First-principles data

r2SCAN+rVV10 predicts that the reaction N-H* + SiH2(NEt2)2 → N-SiH2(NEt2)* + HNEt2 (first ligand exchange) on β-Si3N4(0001) with 6.0 surface NH2 and 6.0 surface NH species per square nanometre (1.50 nm² supercell) has a ZPE(TS) − ZPE(adsorbed state) of -0.05 eV, a ZPE(TS) − ZPE(separated reactants) of -0.05 eV, a ZPE correction to the adsorption energy of the unreacted adsorbed state of 0.01 eV and a change in zero-point energy from the separated reactants to the separated products of 0.01 eV.
r2SCAN on r2SCAN+rVV10 geometries gives intact adsorbed MeSO3H on amorphous Al2O3 with 7.2 OH per nm² (coverage 0.90 per nm²) (remark: one small patch, and a learned potential made the glass; the surface is metastable, as it has a lower form; at best metastable, as a reacted form is lower) an adsorbate-induced vacuum level shift relative to the adsorbate-free surface of 0.01 eV.